Calculated properties

1. B27 titanium monosilicide, +1% biaxial strain in the (001) plane: PBEsol lowest ω_opt(Γ) (< 0 if imaginary) 171.4 cm⁻¹
2. Fe6ZnGe (P4/mmm), +1.6% biaxial strain in the (001) plane: SevenNet-0 (machine-learned potential) lowest ω_opt(Γ) (< 0 if imaginary) 57.22 cm⁻¹
3. HfReSn2S8 (C2/m): PBEsol lowest ω_opt(Γ) (< 0 if imaginary) 17.93 cm⁻¹
4. CdScSbTe (R3m): PBEsol lowest ω_opt(Γ) (< 0 if imaginary) 23.11 cm⁻¹
5. AlZn3 (R-3m), +3% biaxial strain in the (0001) plane, other dimensions held: r2SCAN lowest ω_opt(Γ) (< 0 if imaginary) 88.34 cm⁻¹
6. ordered RbInSi0.5Ge1.5O6 (P1), on the lattice of K2In2SiGe3O12: PBEsol lowest ω_opt(Γ) (< 0 if imaginary) 57.18 cm⁻¹, relative permittivity ε_r (electronic contribution, averaged over directions) 3.542, long-wavelength refractive index n_∞ averaged over polarisation directions 1.882
7. SbPTeSe2 (Cm), on the lattice of SbAsTeSe2: rVV10 lowest ω_opt(Γ) (< 0 if imaginary) -114.8 cm⁻¹
8. K2S (potassium sulfide) (Fm-3m), +2% uniaxial strain along [111]: PBEsol lowest ω_opt(Γ) (< 0 if imaginary) 124.9 cm⁻¹, directionally averaged lattice thermal conductivity κ_L at 300 K 3.323 W m-1 K-1, lattice thermal conductivity κ_⊥ (normal to c) at 300 K 3.401 W m-1 K-1, lattice thermal conductivity in the c direction at 300 K 3.167 W m-1 K-1, mean κ_lat of the monoisotopic crystal at T = 300 K 3.345 W m-1 K-1
9. ordered Cs0.25K0.75H (I4/mmm), at 3 GPa: r2SCAN lowest ω_opt(Γ) (< 0 if imaginary) 33.41 cm⁻¹, relative permittivity ε_r (electronic contribution, averaged over directions) 2.835, long-wavelength refractive index n_∞ averaged over polarisation directions 1.684, birefringence n_∥ − n_⊥ relative to the optic axis -0.010
10. ordered Ga0.75Al0.25P0.25As0.75 (P3m1), -2% biaxial strain in the (0001) plane: GFN1-xTB (tight binding) lowest ω_opt(Γ) (< 0 if imaginary) 39.42 cm⁻¹
11. AuPd2Sn2Sb (R-3m): PET-OMAD-S (machine-learned potential) lowest ω_opt(Γ) (< 0 if imaginary) -43.21 cm⁻¹
12. Sc2CF2 (R-3m), +1.5% biaxial strain in the (0001) plane: rVV10 lowest ω_opt(Γ) (< 0 if imaginary) 161.8 cm⁻¹